DFT results

## chalcopyrite AgAlS2, Cd on the Ag site (Cd_Ag), substitution level 1/8
r²SCAN results
ΔE_sub: 1.1 eV

## KICl2(001) slab in C2/c, #15, 17.3 Å thick
HSE results
EA: 3.5 eV

## Y2S2Se(100) slab in Immm, #71, 12.0 Å thick
HSE results
computed energy gap: 2.3 eV

## Ca2PtO4(100) slab in Pbam, #55, 5.7 Å thick
r²SCAN results
ionisation energy: 4.1 eV

## SrCuMnTe3 in P21/m, neutral Mn-on-Cu antisite, 24-atom cell
HSE results
total spin magnetic moment of the cell: 22 Bohr magnetons
largest atomic spin magnetic moment: 4.460 Bohr magnetons

## RuRh2Pt(100) slab in I-4m2, #119, 3.8 Å thick
HSE03 results
electron work function: 5.3 eV

## LiBa2AgP2(11-20) slab in P-6m2, #187, 8.9 Å thick
r²SCAN results
ionisation energy: 3.1 eV

## Ru2AuAl3 in P4/mmm, #123
MS0 results
D(E) averaged from about 0.2 eV below to about 0.2 eV above EF: 0.216 states/eV per atom

## wolframite-type GaTaO4
SevenNet-0 (machine-learned potential) results
VRH shear modulus G: 76.33 GPa
Hill-averaged Young's modulus: 201.3 GPa
ν (Hill average): 0.319

## PbTe in P63/mmc, #194
GGA-PBEsol results
cell length a: 4.471 Å
c-axis lattice parameter: 7.852 Å
ρ: 8.182 g cm⁻³
average nearest-neighbor distance ⟨dNN⟩: 3.243 Å
min. internuclear distance: 3.243 Å
experiment: PbTe (Fm-3m): density 8.2379 g/cm³ (single crystal, 303.2 K)

## BaAg2(11-20) slab in P6/mmm, #191, 7.2 Å thick
optB88-vdW results
electron work function: 3.2 eV

## CaTi2O4-type MgCr2O4, F on the O site (F_O) (next to 3 Cr and 2 Mg), substitution level 1/24
GGA-PBEsol results
remark: not the ground state
total spin magnetic moment of the cell: 35 Bohr magnetons
largest atomic spin magnetic moment: 2.462 Bohr magnetons